{"compound": "α-Al2O3(0001) slab with a fluorinated surface holding 15.3 F per nm²", "system": "reaction Al* + 3 F* + 3 SiCl4(g) → Al vacancy + AlCl3(g) + 3 SiFCl3(g) at a top Al atom (originally bonded to 3 O and 3 F), 1.37 nm² cell", "method": "ωB97M-V//r2SCAN+rVV10", "remark": "r2SCAN+rVV10 missed its lab check on which materials etch", "overall ΔE per removed atom [eV]": 3.76}
{"compound": "(Ca, V) co-doped layered hexagonal AlN with 8.33% Ca and 4.17% V on the cation sites, layers held flat", "system": "stress-free, one quasi-random Al42Ca4V2N48 cell", "method": "HSE06 on r2SCAN+rVV10 geometries", "remark": "not checked against measurements", "highest occupied level relative to that of the wurtzite phase, aligned at the anions [eV]": 0.53, "LUMO level relative to the wurtzite phase's LUMO, aligned at the anions [eV]": -0.26}
{"compound": "4-layer stack of BN in Ab Bc Cb Ac stacking", "system": "sites lettered from the bottom, anions in capitals", "method": "rev-vdW-DF2", "remark": "not checked against measurements", "valence-band maximum (VBM) vs. vacuum above the slab [eV]": -6.038, "conduction-band minimum (CBM) measured from the upper-surface vacuum level [eV]": -1.920}
{"compound": "wurtzite zinc oxide", "system": "iridium-on-zinc substitution (IrZn)", "method": "HSE06", "zero-phonon line (ZPL) for hole capture at q = +1 [eV]": 1.53, "reorganisation energy λ for hole capture by a centre of charge +1 [eV]": 0.98, "avg. phonon energy (h⁺ capture at q = +1) [meV]": 62, "lower-bound estimate of the Huang–Rhys parameter S for hole trapping in charge state +1": 15.8, "classical barrier ΔE_b for non-radiative hole capture in the +1 charge state [eV]": 0.08}
{"compound": "CH3O adlayer on the Ru(0001) surface", "system": "1.02 nm² cell", "method": "rev-vdW-DF2", "work function for an areal density of 8.8 adsorbates per nm² [eV]": 3.33, "adsorbate Bader charge, averaged over the adlayer, at 8.8 adsorbates/nm² [e]": -0.51, "work function for an areal density of 9.8 adsorbates per nm² [eV]": 3.36, "adsorbate Bader charge, averaged over the adlayer, at 9.8 adsorbates/nm² [e]": -0.49, "work function for an areal density of 10.8 adsorbates per nm² [eV]": 3.43, "adsorbate Bader charge, averaged over the adlayer, at 10.8 adsorbates/nm² [e]": -0.49}
{"compound": "Sn_Si in free-standing monolayer MoSi2N4", "method": "r2SCAN+rVV10+SOC", "remark": "an unsure charge correction; such values missed their lab check", "(-/2-) CTL above the VBM [eV]": 1.54, "(-/2-) CTL below the CBM [eV]": 0.37, "ε(-1/-2) vs. vacuum [eV]": -3.94}
{"compound": "In-Zn-O in the amorphous phase (In:Zn at. ratio 2:1)", "system": "O atom (bonded to 4 In; 2.69 Å from the defect) at an O vacancy holding two H (charge +2; as one H on metal and a hydroxyl; the missing O was bonded to 4 In; nearest metals In at 2.1 Å, In at 2.2 Å, In at 2.7 Å, In at 3.1 Å and In at 3.5 Å)", "method": "r²SCAN", "remark": "not checked against measurements; a learned potential made the glass; without the cell's charged background, about 0.2 eV higher per unit of positive charge; with the core hole its sign may differ", "initial-state O 1s binding energy relative to the average for oxygen in the defect-free film [eV]": -0.33, "defect-induced initial-state shift in the O 1s binding energy of the same atom [eV]": 0.14}
{"compound": "the reaction SiCl2I2* → SiClI2* + Cl* on Mo/Si-terminated tetragonal MoSi2(110)", "method": "harmonic transition-state theory on optB88-vdW//rev-vdW-DF2", "remark": "the same calculation in rev-vdW-DF2 missed its lab check on barriers", "log10 of the forward rate constant in s⁻¹ at 200 °C": 9.6, "log10 of the forward rate constant in s⁻¹ at 300 °C": 10.2, "log10 of the forward rate constant in s⁻¹ at 400 °C": 10.5, "base-10 logarithm of the per-site reverse rate constant in s⁻¹ at 300 °C and unit coverages": 3.3, "log10 of the reactive sticking coefficient at 300 °C": 0.0}
{"compound": "gas-phase reaction ZnCl(NC4H8) → ZnCl + NC4H8", "system": "NC4H8: pyrrolidino", "method": "PBE0-D3(BJ)", "length of the Zn-N bond to the dissociating ligand before dissociation [Å]": 1.791, "total Mayer-Wiberg bond order to the leaving ligand": 0.55, "relaxed force constant of the bond that breaks [N/m]": 329, "Σq_Bader over the atoms of the leaving ligand, reactant state [e]": -0.49, "vertical electronic dissociation energy (unrelaxed fragments) [kJ/mol]": 284}
{"compound": "SiH2CH2CHCH2* → CH2CHCH2* + SiH2* on Co/Si-terminated CoSi2(110)", "method": "RPBE//rev-vdW-DF2", "remark": "not checked against measurements", "reaction energy at infinite separation of the adsorbed species [eV]": 0.31}
{"compound": "WCl5 adsorption on TiN(111) carrying a complete O overlayer in the positions of the next N plane", "system": "coverage 1.08 per nm², reacted: split into WCl4 (unbound) and Cl (on Ti), 1 W-Cl bond opened", "method": "rev-vdW-DF2", "remark": "not checked against measurements; an idealized termination; other products may be lower", "reactive adsorption energy from the gas (negative if exothermic) [eV]": -0.74}
{"compound": "CuCl2 (001)", "system": "ligand transfer Cl* + H(Me2amd) → Me2amd* + HCl (Me2amd = N,N'-dimethylacetamidinate), which hands Me2amd to a top Cu atom (originally bonded to 4 Cl), 1.67 nm² cell", "method": "r2SCAN+rVV10", "remark": "not checked against measurements; a lower magnetic state may exist; a surface atom is also pulled from its site; its electronic state is in doubt; the product has a lower form", "reaction energy ΔE = E(separated products) − E(separated reactants) [eV]": 1.58, "desorption energy of the gaseous reaction product [eV]": 0.16}
{"compound": "bare Mo(110) slab", "system": "reaction MoOCl4 → MoOCl3* + Cl* at a full inhibitor layer of butylphosphonic acid (bound by BuPO3H2 → PC4H10O3* + ½ H2; 5.9 per nm²), 1.54 nm² cell", "method": "optB88-vdW//r2SCAN+rVV10", "remark": "not checked against measurements; from a constrained structure, not a true saddle", "energy of the transition state with respect to the separated reactants [eV]": 5.46}
{"compound": "wurtzite beryllium oxide", "space_group": "P63mc", "system": "hydrogen interstitial defect (H_i), in the lowest form on its migration path", "method": "PBEsol", "remark": "not checked against measurements", "lowest diagonal component of the elastic dipole tensor in its principal axes, for charge state -1 and a Fermi level at the valence band edge (positive if it swells the crystal) [eV]": 7.2, "second-largest principal value of the elastic dipole tensor P_ij at q = -1 with the Fermi level at the valence band edge (positive sign for expansion) [eV]": 9.6, "largest elastic dipole eigenvalue at charge -1, Fermi energy at the valence-band maximum (positive if the lattice expands) [eV]": 9.6}
{"compound": "bare Co(0001) slab", "system": "reaction WF6 → WF5* + F*, 0.84 nm² cell, gas at 10 Pa", "method": "transition-state theory on optB88-vdW//r2SCAN+rVV10", "remark": "r2SCAN+rVV10 missed its lab check on sticking probabilities; a higher saddle may lie on the way; the product can fall back, so it assumes a further step that takes 1 s", "log10 of the net rate per site in s⁻¹ at 150 °C, ignoring competing reactions": -6.2, "log10 of the net rate per site in s⁻¹ at 250 °C, ignoring competing reactions": -7.5, "log10 of the net rate per site in s⁻¹ at 350 °C, ignoring competing reactions": -8.3, "log10 of the net rate per site in s⁻¹ at 450 °C, ignoring competing reactions": -8.9}
{"compound": "S substituting for Ru at the Σ3 (111)[1-10] symmetric tilt grain boundary in CsCl-type RuAl", "system": "1.62 solute atoms per nm²", "method": "r²SCAN", "smallest distance between an sulfur atom and any ruthenium atom [Å]": 2.28, "smallest distance between an sulfur atom and any aluminum atom [Å]": 2.52, "Bader-analysis charge state of the sulfur solute (negative = electrons gained) [e]": -1.22, "extra boundary-normal displacement of the grains compared with the clean boundary (positive = expansion) [Å]": 0.01}
{"compound": "the aqueous cleavage of the Si-N bond of Si(NH2)3-N(CH3)SiH3 (a cluster model of SiCN) by HF2⁻", "system": "3 further explicit waters, etchant at 1 mol/L, associative path", "method": "ωB97M-V/C-PCM//B3LYP-D4", "remark": "this method missed its lab check; probably overstates the barrier, as another protonated group would leave first; ωB97M-V's Si-N barriers are far below those from measured etch rates", "ΔG‡ at 25 °C (maximum rise in G from the reactants or any prior minimum) [kJ/mol]": 65.9, "base-10 logarithm of the per-bond Eyring rate in s⁻¹ at 25 °C and an etchant concentration of 1 mol L⁻¹": 1.2}
{"compound": "In-Zn-O in the amorphous phase (In:Zn at. ratio 5:1)", "system": "Zn atom (bonded to 4 O; 3.28 Å from the defect) at an O vacancy (charge 0; the missing O was bonded to 4 In; nearest metals In at 2.1 Å, In at 2.2 Å, In at 2.6 Å, In at 2.7 Å and Zn at 3.3 Å)", "method": "LAK on r2SCAN geometries", "remark": "such values missed their lab check; a learned potential made the glass; the structure isn't a minimum in HSE06", "⁶⁷Zn quadrupole coupling constant (C_Q) [MHz]": -20.7}
{"compound": "InGaZnO4", "space_group": "P2/m", "system": "W on In's site next to Zn on Ga's site, with its cations ordered, in its lowest form at each charge", "method": "r²SCAN", "remark": "its two charges lie on unlike sites or axes; one charge would lose its carrier to a band; not checked against measurements", "(+/0) CTL above the VBM [eV]": 2.06, "dε(+1/0)/dP, referenced to the VBM [meV/GPa]": -19, "rate of change with pressure of E_C − E_T for the (+1/0) level [meV/GPa]": 39}
{"compound": "Si(110), with one H on each top Si atom", "system": "etch step (*Si)(*SiH)2SiH + H2O(g) → (*Si)(*SiH)2Si(OH) + H2(g) (H2O replacing H), 1.25 nm² cell", "method": "HSE06-D3(BJ)//r2SCAN+rVV10 with a CCSD(T) cluster correction", "remark": "r2SCAN+rVV10 missed its lab check on barriers", "intrinsic activation barrier (referenced to the adsorbed reactants) [eV]": 1.81, "energy of the transition state with respect to the infinitely separated reactants [eV]": 1.70, "reverse barrier from the adsorbed products [eV]": 2.28, "effective barrier (largest energy rise from an earlier to a later state along the pathway, including desorption) [eV]": 1.81}
{"compound": "intermediate in the aqueous oxidation of the Si-Ge bond of SiH2F-GeH3 (a cluster model of SiGe) by HO2⁻", "system": "3 further explicit waters, etchant at 1 mol/L, multistep oxidation; at this point: adduct", "method": "B3LYP-D4/C-PCM", "Si–Ge distance to the leaving group [Å]": 2.415, "length of the new Si-O bond [Å]": 1.843, "angle between the newly formed bond and the leaving-group bond [°]": 86}
{"compound": "amorphous In-Zn oxide (In:Zn = 1:5)", "system": "O atom (bonded to 4 Zn at 1.95 to 2.10 Å), defect-free, quenched sample 2", "method": "HSE06 on r2SCAN geometries", "remark": "such values missed their lab check; a learned potential made the glass", "¹⁷O quadrupolar coupling constant C_Q [MHz]": -1.71}
{"compound": "Σ3 (111)[1-10] symmetric tilt CSL boundary in CsCl-type IrAl with Al substituted by Ru", "system": "one solute atom per 0.62 nm²", "method": "PBEsol", "remark": "not checked against measurements; the fracture surfaces are metastable", "Rice-Wang embrittlement energy per solute atom, signed negative for embrittlers and positive for cohesion enhancers, solute not redistributed after cleavage [eV]": 1.16}
{"compound": "pristine Ru(0001) compared to a-HfO2 with a surface OH density of 6.7 per nm²", "system": "initial uptake of HfCl4 after the inhibitor benzaldehyde (100 Pa; a layer with a one-molecule gap in each cell wherever it stays), precursor at 10 Pa", "method": "transition-state theory on r2SCAN+rVV10 (no better than guessing on published processes)", "remark": "this method missed its lab check on sticking probabilities; first steps on ideal surfaces, not a film's selectivity; one patch of a glass that a learned potential made; the limits are for a further step that takes 1 s or no time; this approach missed its lab check on selectivity; uptake on HfO2 may be too high; uptake on Ru(0001) may be too high", "minimum log10 ratio of the uptake rate on Ru(0001) to that on HfO2 at 350 °C": -3.2, "upper bound of log_10(r_Ru(0001)/r_HfO2), r = uptake rate, at 350 °C": -0.1}
{"compound": "lanthanum and niobium co-doped tetragonal-phase HfO2 (P42/nmc), at 6.25% and 6.25% of cation sites, respectively", "system": "stress-free, one quasi-random Hf28La2Nb2O64 cell", "method": "PBEsol", "remark": "not checked against measurements; the tetragonal cell is distorted, and is tetragonal only on average", "mean optical dielectric constant": 5.24}
{"compound": "bilayer of α-In2Se3 (fourfold side down) on α-In2Se3 (fourfold side up) with its upper layer shifted 5/12 of the cell's long diagonal from AcBbA AbBcA stacking", "system": "at -2% biaxial strain, sites lettered from the bottom, anions in capitals, AcBbA BcCaB is at 1/3", "method": "r2SCAN+rVV10", "remark": "not checked against measurements; a layer's own planes slip at some shifts, so it may keep its form only by symmetry", "stacking energy relative to AcBbA BcCaB [meV per unit cell]": 8.54, "interlayer spacing d (between the facing atomic planes) [Å]": 3.216, "potential step (top vacuum minus bottom vacuum) [mV]": -4.0}
{"compound": "CH3CH2CH3* → CH3CHCH3* + H* on the Si-terminated NiSi2(111) surface", "method": "harmonic transition-state theory on rev-vdW-DF2", "remark": "this method missed its lab check on barriers", "log10 of the forward rate constant in s⁻¹ at 200 °C": -2.0, "log10 of the forward rate constant in s⁻¹ at 300 °C": 0.4, "log10 of the forward rate constant in s⁻¹ at 400 °C": 2.1, "base-10 logarithm of the per-site reverse rate constant in s⁻¹ at 300 °C and unit coverages": -2.3, "log10 of the reactive sticking coefficient at 300 °C": -12.5}
{"compound": "the gas-phase dissociation Sc(SH)3 → Sc(SH)2 + SH", "method": "ωB97M-V//ωB97X-D3(BJ)", "remark": "not checked against measurements", "bond dissociation energy D_0 [eV]": 3.87}
{"compound": "HBr on W(110)", "method": "RPBE//rev-vdW-DF2", "remark": "the same calculation in rev-vdW-DF2 missed its lab check", "adsorption energy (negative values indicate binding) [eV]": 0.00}
{"compound": "wurtzite Al0.83Sc0.17N alloyed with Lu at 8.33% of the cation sites", "system": "stress-free, one quasi-random Al36Sc8Lu4N48 cell, uniform polarization reversal through the layered hexagonal structure", "method": "LDA", "remark": "the same calculation in r2SCAN+rVV10 missed its lab check; real films switch at far lower fields", "forward-switching intrinsic E_c, from the steepest gradient of the energy–polarization path [MV/cm]": 14.8, "intrinsic E_c from the steepest slope of the path (backward) [MV/cm]": 14.5}
{"compound": "amorphous oxide with a metal composition of In:Ga:Zn = 1:3:2", "system": "Zn atom (neighbours O at 2.00, 2.06, 2.13 and 2.17 Å; H at 1.85 Å; nearest metal Ga at 3.01 Å; 1.85 Å from the defect) at interstitial H (charge 0; as H on metal; nearest metals Zn at 1.9 Å, Zn at 2.5 Å, Ga at 2.5 Å, Zn at 2.7 Å and Ga at 3.0 Å)", "method": "HSE06 on r2SCAN geometries", "remark": "a learned potential made the glass; the structure isn't a minimum in HSE06; the isotropic part lacks core polarization; this form is never the stable one in HSE06", "A_iso(⁶⁷Zn) [MHz]": -12.1, "smallest-magnitude ⁶⁷Zn A-tensor principal component [MHz]": 3.9, "⁶⁷Zn hyperfine tensor eigenvalue of second-largest magnitude [MHz]": -18.0, "principal value of A(⁶⁷Zn) with the largest magnitude [MHz]": -22.3}
{"compound": "W2C (ditungsten carbide)", "space_group": "P-31m", "system": "solute Ag atoms, rich limits set by the pure elements or spontaneous vacancies, ignoring other compounds", "method": "optB86b-vdW on r2SCAN geometries", "remark": "not checked against measurements", "W-rich equilibrium activation enthalpy of interstitial diffusion, with its most stable site as the zero of energy [eV]": 4.90, "C-rich equilibrium activation enthalpy of interstitial diffusion, with its most stable site as the zero of energy [eV]": 4.97}